Simulation summary

Experiment gives NiTiO3 (R-3) an ordered moment of 2.3 μB (for Ni, neutron diffraction). At the optB86b-vdW level, ilmenite-type NiTiO3 shows a spin magnetic moment of Ni of 1.47 Bohr magnetons.

Experiment gives NiO (Fm-3m) an ordered moment of 1.8 μB (for Ni, antiferromagnetic). At the revTPSS level, rocksalt NiO shows a spin magnetic moment of Ni of 1.46 Bohr magnetons.